First-principles data

[r2SCAN] MgO (magnesium monoxide), Se on the O site (Se_O), uncharged: Se self-force constant (same in all directions) = 23.8 eV/Å²
[r2SCAN] diamond-cubic Ge in Fd-3m, Se on Ge's site, charge +1, 1 unpaired electron (remark: sensitive to a small gap between the defect's levels): smallest eigenvalue of the on-site force-constant matrix of Se = 5.1 eV/Å², middle eigenvalue of the on-site force-constant matrix of Se = 5.1 eV/Å², maximum principal value of the onsite force-constant tensor Φ_ii of the selenium atom = 6.2 eV/Å²
[r2SCAN] rhombohedral ZnInGaO4 (IGZO) in R3m, #160, Se on the O site (Se_O), neutral defect at the Ga1Zn3-coordinated O site, ordered configuration: smallest eigenvalue of the on-site force-constant matrix of Se = 13.7 eV/Å², middle eigenvalue of the on-site force-constant matrix of Se = 14.5 eV/Å², maximum principal value of the onsite force-constant tensor Φ_ii of the selenium atom = 14.5 eV/Å²
[PBEsol] zincblende GeSi in F-43m, #216, Se on the Ge site (Se_Ge), ordered structure, charge state +1, 1 unpaired electron (remark: from a small supercell, whose images affect the defect strongly): smallest eigenvalue of the on-site force-constant matrix of Se = 5.8 eV/Å², middle eigenvalue of the on-site force-constant matrix of Se = 5.8 eV/Å², maximum principal value of the onsite force-constant tensor Φ_ii of the selenium atom = 6.6 eV/Å²